- bare (0001)-oriented ruthenium surface, C atom (in C8H20N2Si; bonded to 3 H and C; one of 4 alike) of reacted SiH2(NEt2)2 (split into C8H20N2Si (on Ru) and 2 × H (on Ru)), adsorbate coverage of 0.63 per nm²: r2SCAN ΔSCF on r2SCAN+rVV10 geometries (remark: not checked against measurements; other products may be lower; a charge-transfer final state, so the main line may lie higher) core-level C 1s binding-energy shift (relative to C bonded to 3 H and C in gaseous SiH2(NEt2)2, after adding the adsorbate-free surface's work function) -0.20 eV, final-state (screening) part of the C 1s shift (relative to C bonded to 3 H and C in gaseous SiH2(NEt2)2, after adding the adsorbate-free surface's work function) -1.46 eV
- amorphous SiO₂ with 4.1 OH groups/nm², C atom (in a molecule with no bond to the surface; bonded to 2 H, N and C; one of 2 alike) of intact adsorbed SiMe3(NEt2), adsorbate coverage of 0.69 per nm²: r2SCAN ΔSCF on r2SCAN+rVV10 geometries (remark: not checked against measurements; one small patch, and a learned potential made the glass; the surface is metastable, as it has a lower form; at best metastable, as a reacted form is lower) core-level C 1s binding-energy shift (relative to C bonded to 2 H, N and C in gaseous SiMe3(NEt2)) 0.40 eV, initial-state part of the C 1s shift (relative to C bonded to 2 H, N and C in gaseous SiMe3(NEt2)) 1.01 eV, final-state (screening) part of the C 1s shift (relative to C bonded to 2 H, N and C in gaseous SiMe3(NEt2)) -0.61 eV
- monoclinic HfO₂(1̄11) hydroxylated to 2.3 bridged and 2.3 terminal OH groups/nm², C atom (in C4H12NSi; bonded to 3 H and N; one of 2 alike) of the adsorbed product of the step O-H* + SiMe2(NMe2)2 → O-SiMe2(NMe2)* + HNMe2, adsorbate coverage of 0.76 per nm²: HSE06 ΔSCF on r2SCAN+rVV10 geometries (remark: not checked against measurements; the product may have lower forms) core-level C 1s binding-energy shift (relative to C bonded to 3 H and N in gaseous SiMe2(NMe2)2) -0.49 eV